Computed values

formula & space group & method & hull distance [meV per atom] & cohesive energy E_c [eV/atom] & crystal density [g/cm^3] \\
\hline
GeHF5 & Cc & r²SCAN+rVV10 & 41 & 3.83 & 3.01 \\